1. HgZn2STeSe (Cm): PBEsol energy of mixing from HgZn2SSe2 and HgZn2STe2 in the P3m1 structure 4.424 meV/atom